First-principles data

Ti2WMoC4 in R3m
functional: HSE06
density of states within about 0.2 eV of the Fermi energy: 0.283 states/eV per atom

SrCu2O2 (strontium copper oxide) in I41/amd, rhodium incorporated on the copper sublattice (Rh_{Cu}), 1 out of 12
functional: TM
remark: doubtful: it includes the strain energy of another functional's geometry
substitution energy: 1.6 eV

Ti4MoBi intermetallic in C2/m
functional: r2SCAN
density of states within about 0.2 eV of the Fermi energy: 0.589 states/eV per atom

BSe (boron monoselenide), neutral boron-on-selenium antisite defect (B_{Se}) in a sheet, 36 atoms/cell
functional: TM
remark: doubtful
workfunction: 5.6 eV

Co3NiP4 (cobalt nickel phosphide) in Pm, neutral phosphorus vacancy (V_{P}) (next to 5 Co and 1 Ni), 32 atoms/cell
functional: r²SCAN+rVV10
density of states within about 0.4 eV of the Fermi energy: 0.453 states/eV per atom

Sc4CSe3 in Cmmm, neutral Sc vacancy (12-fold site), 32-atom cell
functional: PBEsol
density of states within about 0.4 eV of the Fermi energy: 0.321 states/eV per atom

Cd4HgS4Se in R3m, (11-20) surface, thickness t = 4.2 Å
functional: HISS+SOC
calculated band gap E_g: 3.1 eV

NbSe2IBr in P-1, sheet, 1 layer
functional: r²SCAN+rVV10
electron effective mass m*: 0.84 m0